Simulation summary

[rev-vdW-DF2//r2SCAN+rVV10] surface-hydroxylated (-111)-oriented monoclinic HfO2 carrying 2.3 terminally bound and 2.3 bridged OH per nm², reaction HfCp(NMe2)3 → Hf(C5H5)(NMe2)2* + NMe2* (HfCp(NMe2)3 = (cyclopentadienyl)tris(dimethylamido)hafnium), surface cell area 1.31 nm² (remark: not checked against measurements): reaction energy from the separated reactants to the adsorbed products, with the surface annealed = -1.84 eV
[rev-vdW-DF2//r2SCAN+rVV10] bare TiN(100), reaction Ru(tmm)(CO)3 → Ru(tmm)(CO)2* + CO* (Ru(tmm)(CO)3 = tricarbonyl(trimethylenemethane)ruthenium) at a full inhibitor layer of butanoic acid (bound by nPrCOOH → C4H7O2* + ½ H2; 5.6 per nm²), less one molecule per cell,, 1.78 nm² cell (remark: not checked against measurements; its electronic state is in doubt): final-state energy with products adsorbed, relative to reactants at infinite separation = 0.72 eV